Calculated properties

We ran r²SCAN+SOC on ZnInAlTeSe3 in P1 and found that its magnitude of the valence-band spin splitting is 11 meV, its valence-band spin-splitting coefficient α is 0.30 eV Å, its conduction band spin-splitting energy is 0.00 meV and its conduction-band spin-splitting coefficient α is 0.25 eV Å.
We ran r²SCAN on Rh2Pt3Cu in P4/mmm and found that its ε1 at 633 nm is -24 and its optical dielectric constant (imaginary part, 633 nm) is 25.
We ran r²SCAN on YZrF7 in P21 and found that its elastic constant C11 is 95.1 GPa, its elastic constant C12 is 55.7 GPa, its elastic constant C13 is 23.7 GPa, its elastic constant C22 is 67.5 GPa, its elastic constant C23 is 16.1 GPa and its elastic constant C33 is 133 GPa.
When GaGeF5 in Immm is calculated with r²SCAN, the shortest Ga–F distance is 1.86 Å and the shortest Ge–F distance is 2.12 Å.
When Y2Cu3AuGa4 in P-4m2 is calculated with r²SCAN, the Vzz at the Y nucleus is 2.73 ×10²¹ V/m² and the η of the EFG at Y is 0.18.
When Fe3Sb2O4Br4 in Cmce is calculated with HSE, the theoretical band gap is 2.8 eV.
When Cu3Al14S24 in Cm is calculated with r²SCAN, the elastic constant C44 is 40.4 GPa, the elastic constant C55 is 35.8 GPa, the elastic constant C66 is 47.3 GPa, the elastic constant C15 is 11.6 GPa, the elastic constant C25 is -11.2 GPa and the elastic constant C35 is -8.3 GPa.
We ran r²SCAN on ScPdIn2 in Cmcm and found that its average volume per atom is 21 A^3/atom.
When Ca2Co2GeC in Immm is calculated with r²SCAN, the enthalpy of formation is -0.3 eV per atom.
We ran r²SCAN+rVV10 on Y3In3TiS8 in R-3m and found that its bulk-to-shear modulus ratio is 1.42, its longitudinal sound velocity vL is 4.42 km s⁻¹, its shear wave velocity is 2.66 km s⁻¹, its Debye-averaged speed of sound is 2.95 km s⁻¹, its θD is 300 K and its lower limit of lattice thermal conductivity is 0.63 W/mK.
When Fr2MoF5 in P4/mmm is calculated with r²SCAN+U, the electron DOS mass mde is 0.52 m₀, the effective DOS Nc (T = 300 K) is 9.5e+18 per cm³, the energy of the next same-spin conduction band above the lowest conduction band is 0.07 eV, the valence-band density-of-states effective mass is 16 m₀, the NV (300 K) is 1.6e+21 per cm³ and the energy separation to the next valence band of the same spin is 0.37 eV.
When Sr2NpN3 in Cmc21 is calculated with r²SCAN, the shortest Np–N distance is 2.04 Å and the shortest Sr–N distance is 2.46 Å.
We ran r²SCAN+rVV10 on K3Ag3Ta2S8 in C2/c and found that its average net Bader charge per K atom is 0.85 e, its average net Bader charge per Ag atom is 0.34 e, its average net Bader charge per Ta atom is 1.99 e and its average net Bader charge per S atom is -0.94 e.
We ran r²SCAN+U on KTlMnF6 in P-31c and found that its μ_Mn is 4.27 Bohr magnetons.
We ran r²SCAN on NiPt in I4/mmm and found that its DOS(EF) is 0.83 per eV per atom.
We ran r²SCAN on Tl4CdF6 in R-3c and found that its shortest Cd–F distance is 2.24 Å and its shortest Tl–F distance is 2.73 Å.
We ran r²SCAN on Y2Ag2Au in I4/mmm and found that its 4d-projected electron count per Y site in the occupied bands is 2.2, its mean energy of the filled yttrium 4d states measured from the Fermi level is -2.40 eV, its 4d-projected electron count per Ag site in the occupied bands is 9.8, its mean energy of the filled silver 4d states measured from the Fermi level is -5.20 eV, its 5d-projected electron count per Au site in the occupied bands is 9.6 and its mean energy of the filled gold 5d states measured from the Fermi level is -5.01 eV.
When NbV2Ga in P4/mmm is calculated with r²SCAN, the shortest Nb–V distance is 2.71 Å and the shortest V–Ga distance is 2.71 Å.
We ran r²SCAN on Mg2ZnAl3 in Cm and found that its ε1 at 633 nm is -6.2 and its optical dielectric constant (imaginary part, 633 nm) is 57.
We ran r²SCAN on Nb2VMo2 in R-3m and found that its ε1 at 633 nm is -5.1 and its optical dielectric constant (imaginary part, 633 nm) is 30.
We ran r²SCAN+rVV10 on Na2Tl3GaBr6 in C2/m and found that its valence-band separation Ev1 − Ev2 is 0.85 eV.
When Na2CaZnAs2 in Pmc21 is calculated with r²SCAN, the 3d-projected electron count per Zn site in the occupied bands is 10, the centroid of the occupied Zn 3d PDOS (E_VBM = 0) is -7.06 eV, the 4s-projected electron count per As site in the occupied bands is 1.8, the centroid of the occupied As 4s PDOS (E_VBM = 0) is -10.23 eV, the 4p-projected electron count per As site in the occupied bands is 4.8 and the centroid of the occupied As 4p PDOS (E_VBM = 0) is -1.85 eV.
When Ag6SnSb in Pmm2 is calculated with r²SCAN, the Vzz at the Sn nucleus is -1.62 ×10²¹ V/m², the η of the EFG at Sn is 0.20, the Vzz at the Sb nucleus is -3.05 ×10²¹ V/m², the η of the EFG at Sb is 0.11, the absolute value of eQV_zz/h at the antimony nucleus is 40.1 MHz and the highest ν_NQR(Sb) is 12.0 MHz.
We ran r²SCAN on La2OS2 in P21/c and found that its formation energy relative to the convex hull is 0.0 meV atom⁻¹, its cohesive energy per atom is 6.32 eV per atom and its crystal density is 5.22 g cm⁻³.